According to DFT (r2SCAN), a neutral tantalum antisite on the hafnium site (Ta_Hf) in HfTa3C4 [Pm-3m] (32-site supercell) (remark: doubtful) has a density of states N(E) averaged over approximately EF ± 0.4 eV of 0.313 states/eV per atom. At the SCAN level, Sc substituting for Ta in HfTaC2 [R-3m] (14.3% Sc) shows a density of states N(E) averaged over approximately EF ± 0.4 eV of 0.220 states/eV per atom. At the DFT-PBE level, Pd5Ni [P-3m1] shows a density of states N(E) averaged over approximately EF ± 0.4 eV of 1.493 states/eV per atom, a spin polarization near EF of -37.73 % and a largest single-site spin moment (m_max) of 0.964 μ_B. According to DFT-PBE, CuAl5 [Cmmm] has a density of states N(E) averaged over approximately EF ± 0.4 eV of 0.349 states/eV per atom. At the DFT-PBE level, YMgBiSb [P4/nmm] (remark: doubtful) shows a density of states N(E) averaged over approximately EF ± 0.4 eV of 0.484 states/eV per atom. According to DFT-PBEsol, LiGaVS4 [Imma] has a density of states N(E) averaged over approximately EF ± 0.4 eV of 0.459 states/eV per atom, a spin polarization near EF of 67.56 % and a largest single-site spin moment (m_max) of 0.946 μ_B. According to r2SCAN+D4, Ba2Ag2PBi [P-6m2] (remark: doubtful) has a density of states N(E) averaged over approximately EF ± 0.4 eV of 0.086 states/eV per atom. At the DFT-PBE level, a neutral O interstitial in Hf3TaNb2C6 [P-3m1] (36-atom cell) shows a density of states N(E) averaged over approximately EF ± 0.4 eV of 0.290 states/eV per atom.